Simulation summary

At the AMSET without the carriers' screening of phonons (r2SCAN's bands fitted to HSE06's, with spin-orbit coupling) level, Cs<sub>4</sub>HgGa<sub>12</sub>Sb<sub>6</sub>P<sub>4</sub> (I-42m, no. 121) shows a relative contribution of polar optical phonons to electron scattering in the pure crystal at 900 K of 89 %, an AMSET n-type PF_best/PF_worst at 900 K and the optimal doping for the best axis of 1.2, a (S²σ)_max along the best-performing axis (n-type, T = 900 K, AMSET) of 44.4 μW/(cm K²), an n-type electrical conductivity from AMSET at a carrier density of 10¹⁹ cm⁻³ and T = 900 K of 71 S/cm and an electron mobility at n = 10¹⁹ cm⁻³ and 900 K (AMSET) of 44 cm2/V·s.